(11-20) rhombohedral Ba2SrCa surface (#160), 8.3 Å film by PBEsol (remark: doubtful: the cells may differ in a second way, such as a distortion that only some of them made, so their differences needn't come from the stated change) → surface energy 0.4 J/m²
orthorhombic Pb4SSe3 (#25), neutral S self-interstitial (S(i)), 32-atom cell by MS-PBEl → theoretical widest gap near the Fermi level 0.320 eV, theoretical gap between filled and empty levels 0.320 eV
(100) tetragonal MnAlSi surface (#129), 9.5 Å film by r2SCAN (remark: doubtful) → work function 4.8 eV
W2S3Se (Imm2) by HISS+SOC → theoretical widest gap near the Fermi level 1.348 eV, theoretical gap between filled and empty levels 1.348 eV
orthorhombic K2NaFeO3 (#67), N-for-O substitution (N(O)) (next to 1 Fe), 1 in 12 by PBEsol+DMFT → largest lasting moment of a d shell in the paramagnet 4.637 μB, largest instantaneous moment of a d shell 4.670 μB
Nb2Mo3S7Se3 (Cm), sheet, 1 layer by optB88-vdW (remark: doubtful: it includes the strain energy of another functional's geometry) → energy of formation -0.9 eV per atom
WMoSSe3 (P21/m), sheet, 1 layer by HSE06 (remark: doubtful) → ionization potential 5.9 eV
KAgCO3 (Ibca), N substituting for O (4-fold site), 1 in 12 by r2SCAN+D3(BJ)-ATM → net spin moment of the cell 1 μB, largest spin moment on one atom 0.412 μB
L21 MnCo2Ge, Re-for-Mn substitution (Re(Mn)), 1 in 8 by SOGGA → density of states within about 0.4 eV of the Fermi level 0.459 states/eV per atom, net spin moment of the cell 40 μB, largest spin moment on one atom 3.104 μB
(100) tetragonal Pt2CuZn surface (#139), 5.9 Å film by SOGGA (remark: doubtful: it includes the strain energy of another functional's geometry) → surface energy 2.2 J/m²
BaScAuTe3 (Cmcm) by r2SCAN → lattice constant a 4.398 Å, lattice constant b 14.89 Å, lattice constant c 11.26 Å
hexagonal Zr6SnBi2 (#189) by MACE-MPA-0 (machine-learned potential) (remark: without LO-TO splitting) → top optical phonon 213 cm⁻¹
Nb2CoPt (P4/mmm), neutral Co-on-Pt antisite, 32-atom cell by PBEsol → density of states within about 0.4 eV of the Fermi level 0.890 states/eV per atom
full-Heusler HfNi2Sn by optB88-vdW → density of states within about 0.4 eV of the Fermi level 0.517 states/eV per atom
trigonal NaLiBe2As2 (#164) by TPSS → mean electron mass 0.39 electron masses
tetragonal Cr5MnSi2 (#115), neutral Si-site vacancy (V(Si)), 32-atom cell by r2SCAN → density of states within about 0.4 eV of the Fermi level 0.727 states/eV per atom
monoclinic LiSeAsS (#8) by WC → theoretical widest gap near the Fermi level 0.620 eV, theoretical gap between filled and empty levels 0.620 eV
orthorhombic Ta4W3Ir (#47), Zr-for-Ta substitution (Zr(Ta)) (next to 2 Ir and 6 W), 1 in 16 by r2SCAN → substitution energy 0.5 eV
orthorhombic Cu2SiS3 (#43) by r2SCAN+D3(BJ)-ATM → theoretical band gap 1.3 eV [experimental value: Cu2SiS3 (phase not stated): band gap = 2.56 eV]
monoclinic TiPt2CuAl2 (#10) by HSE06 → density of states within about 0.4 eV of the Fermi level 0.311 states/eV per atom
Ag2RuBr6, neutral Ag-site vacancy (V(Ag)) in a sheet, 36-atom cell, from the pure elements by r2SCAN → defect formation energy 0.7 eV
(11-20) hexagonal MgScAu2Si2 surface (#187), 4.2 Å film by HSE06 → theoretical band gap 0.0 eV
BeZn2STe2 (P63mc), (10-10) surface, 10.4 Å film by PBEsol → electron affinity 3.7 eV
(100) tetragonal MgHfZn surface (#129), 9.6 Å film by r2SCAN → density of states within about 0.2 eV of the Fermi level 0.577 states/eV per atom